Computed values

compound, symmetry, system, theory, remark, "E_rel (q = 0, from the q = -1 geometry) [eV]", mean number of phonons emitted (Huang–Rhys factor) on relaxing in charge state 0 from the charge -1 geometry, effective harmonic phonon energy of the q = 0 potential energy curve in the 0/-1 configuration coordinate diagram [meV], "E_rel (q = -1, from the q = 0 geometry) [eV]", mean number of phonons emitted (Huang–Rhys factor) on relaxing in charge state -1 from the charge 0 geometry, effective harmonic phonon energy of the q = -1 potential energy curve in the 0/-1 configuration coordinate diagram [meV]
monoclinic hafnium dioxide, P2_1/c, "v_O-Sn_Hf pair, 3-coordinate O site, mean O–Hf bond length 2.08 Å, spin-only moments 0 μB (charge 0) and 1 μB (charge -1)", HISS, such values missed their lab check, 1.06, 32, 27, 1.17, 40, 24
beta-Si3N4, P63/m, "interstitial Ag, net spin 1 μB at charge 0 and 0 μB at charge -1", HISS, such values missed their lab check, 1.17, 23, 45, 0.86, 17, 42